Simulation summary

r2SCAN+rVV10//rev-vdW-DF2 predicts that an adsorbed layer of CO on Al-terminated Ni2Al3(10-11) (supercell area of 1.21 nm²) (remark: not checked against measurements) has a ΔE_ads per adsorbate (mean, 0.8 nm^-2, negative = exothermic) of -1.64 eV, a ΔE_ads per adsorbate (mean, 4.1 nm^-2, negative = exothermic) of -1.28 eV, a ΔE_ads per adsorbate (mean, 5.8 nm^-2, negative = exothermic) of -1.18 eV, a ΔE_ads per adsorbate (mean, 9.9 nm^-2, negative = exothermic) of -0.91 eV and a ΔE_ads per adsorbate (mean, 12.4 nm^-2, negative = exothermic) of -0.81 eV.
rev-vdW-DF2 gives θ-CuAl2(101) (Al/Cu termination) with a P(CH3)3 adlayer (supercell area of 1.41 nm²) (remark: not checked against measurements) a ΔE_ads per adsorbate (mean, 0.7 nm^-2, negative = exothermic) of -1.11 eV, a ΔE_ads per adsorbate (mean, 1.4 nm^-2, negative = exothermic) of -1.09 eV, a ΔE_ads per adsorbate (mean, 2.1 nm^-2, negative = exothermic) of -1.03 eV and a ΔE_ads per adsorbate (mean, 2.8 nm^-2, negative = exothermic) of -0.93 eV.